Computed values

BiRh2PS2 (P2_1) | PBE0 | optical transition energy (median): 4.060 eV
MAX-phase AlTi2N, arsenic dopant on an aluminum site, substitution level 1/8 | HSE06 hybrid DFT | electronic DOS in a window of about ±0.4 eV centered on the Fermi energy: 0.324 states/eV per atom